Calculated properties

With rev-vdW-DF2, we obtain for the (110) TiWMoAl surface (F-43m) (t_film = 4.4 Å) a theoretical band gap of 0.0 eV.
Calculations on ordered Al₀.₈In₀.₂As₀.₄Sb₀.₆ (Cm) with CAM-B3LYP yield a theoretical band gap of 4.4 eV.
Calculations on ordered In₀.₈Ga₀.₂Te₀.₆Se₀.₄ (R-3m) with HISS yield a theoretical band gap of 0.0 eV.
With HISS, we obtain for the (100) surface of NaMg2AlS4 (I-42m) (6.0 Å film) a theoretical band gap of 3.4 eV.